Computed values

With r2SCAN meta-GGA, we obtain for Ba2Zn4GaAl3 (P-4m2) an unscreened Drude plasma energy of 5.24 eV, a lowest unscreened intraband plasma energy over electric-field directions of 4.53 eV, a lowest plasmon energy ħω_pl of 11.21 eV, a negative of the ratio of the real to the imaginary part of the permittivity at 633 nm of 0.21, an α_s (opaque sample) of 39 % and a visible light transmittance of a 10 nm film of 26 %. Calculations on Sc₅Pt₉Si₇ (P-6) with r2SCAN meta-GGA yield an Im ε_inter at ħω = 3 eV of 15 and an Im ε_inter at ħω = 5 eV of 9.6. With r2SCAN meta-GGA, we obtain for La₅Ni₂Au (I4/mcm) an on-site magnetic moment m_Ni of 0.09 μB and an on-site magnetic moment m_Au of 0.03 μB. Calculations on MnNiAs (P-62m) with r2SCAN meta-GGA yield a fractional change in magnetic moment per fractional change in volume of 0.80 and a B of 117 GPa. With r2SCAN meta-GGA, we obtain for Ca₂RuPdSn₄ (Amm2) an average interband dielectric loss factor ε″ over the 800–2500 nm band of 29. Calculations on Fe₇Ga (I4/mmm) with r2SCAN meta-GGA yield a lightness (L*) of 77, a redness (a*) of 0.00, a color parameter b* of 1 and a CIELAB chroma C* of 1. Calculations on Sc₄TeSe₃ (Pmmm) with r2SCAN meta-GGA yield a visible light transmittance of a 10 nm film of 77 %, a spectral extent of optical hyperbolicity of 0.00 eV and an average interband dielectric loss factor ε″ over the 800–2500 nm band of 11. Calculations on HfRhIrIn (I-4m2) with r2SCAN meta-GGA yield a DOS at the Fermi level (SOC included) of 0.24 per eV per atom. With r2SCAN meta-GGA, we obtain for BiGa(SeO3)3 (P212121) a m_e*[010] of 2.1 m_0, an electron effective mass along [001] of 3.0 m_0 and an effective mass of electrons along the crystallographic a axis of 8.6 m_0. With r2SCAN+U, we obtain for SrMnF₄ (Cmc2₁) an absolute value of the nuclear quadrupole coupling constant of manganese of 17.7 MHz and a frequency of the uppermost Mn NQR line of 5.28 MHz. Calculations on NbMoNi6 (Pmm2) with r2SCAN meta-GGA yield a principal EFG component V_zz at the Nb site of 3.60 ×10²¹ V/m², a niobium electric field gradient (EFG) asymmetry parameter of 0.21, an absolute value of the nuclear quadrupole coupling constant of niobium of 27.8 MHz, a frequency of the uppermost Nb NQR line of 4.62 MHz, a principal EFG component V_zz at the Mo site of -2.92 ×10²¹ V/m² and a molybdenum electric field gradient (EFG) asymmetry parameter of 0.81. With r2SCAN meta-GGA, we obtain for La₂MgAu₄Ge₃ (P-4m2) a shortest Au–Ge bond length of 2.51 Å, a shortest Mg–Au bond length of 2.67 Å and a shortest La–Ge bond length of 3.29 Å. Calculations on TiCoPt₂ (I4/mmm) with r2SCAN meta-GGA yield a principal EFG component V_zz at the Ti site of -1.39 ×10²¹ V/m², a titanium electric field gradient (EFG) asymmetry parameter of 0.00, an absolute value of the nuclear quadrupole coupling constant of titanium of 8.31 MHz, a frequency of the uppermost Ti NQR line of 1.78 MHz, a principal EFG component V_zz at the Co site of -4.53 ×10²¹ V/m² and a cobalt electric field gradient (EFG) asymmetry parameter of 0.00. Calculations on InBO₂ (P4₁) with r2SCAN with spin–orbit coupling yield an E_g (r2SCAN+SOC) of 1.65 eV. With r2SCAN+U, we obtain for Co2Mn3Fe(PO4)6 (P1) a computed energy band gap of 0.76 eV. With r2SCAN meta-GGA, we obtain for Li₇AuN₂ (Cmmm) an electron effective mass along [001] of 0.054 m_0, a m_e*[010] of 0.35 m_0 and an effective mass of electrons along the crystallographic a axis of 3.4 m_0. With r2SCAN meta-GGA, we obtain for TbNiBC (P4/nmm) a second-order elastic constant C11 of 298 GPa, a second-order elastic constant C12 of 108 GPa, a second-order elastic constant C13 of 108 GPa, a second-order elastic constant C33 of 290 GPa, a second-order elastic constant C44 of 76.7 GPa and a second-order elastic constant C66 of 138 GPa. With HSE06 hybrid DFT, we obtain for CsRb3H4 (I4/mmm) a computed energy band gap of 3.41 eV. With r2SCAN meta-GGA, we obtain for Sr₂MgRh₃As₄ (P-4m2) a cell volume per atom of 19.6 Å³ per atom. Calculations on Ge₂ON₂ (Cmc2₁) with r2SCAN meta-GGA yield a shortest Ge–O bond length of 1.76 Å and a shortest Ge–N bond length of 1.83 Å. With r2SCAN meta-GGA, we obtain for Ge₅Si₁₁ (P1) a second-order elastic constant C45 of 11.5 GPa, a second-order elastic constant C46 of -5.0 GPa and a second-order elastic constant C56 of -1.9 GPa. Calculations on CsEuAsS₃ (P2₁/c) with r2SCAN+rVV10 yield an average electron effective mass of 1.80 m_0. Calculations on Ba2Pd4SbAs3 (P-4m2) with r2SCAN meta-GGA yield an Im ε_inter at ħω = 3 eV of 6.7 and an Im ε_inter at ħω = 5 eV of 7.6. With r2SCAN+U, we obtain for Fe₁₀OF₁₉ (Amm2) an average Bader charge of Fe of 1.65 e, an average Bader charge of O of -1.23 e and an average Bader charge of F of -0.80 e.